Computed values

| formula | symmetry | functional | result |
|---|---|---|---|
| hexagonal In₉Se₈ | P6̄m2, hexagonal | r²SCAN+rVV10 | density 5.06 g/cm³; energy above competing phases 81 meV/atom; cohesive energy 3.21 eV/atom; states at Fermi level 0.25 per eV per atom |
| rhombohedral CuBeAlO₃ | R3̄m, rhombohedral | r²SCAN | density 4.63 g/cm³; energy above competing phases 6 meV/atom; cohesive energy 5.81 eV/atom |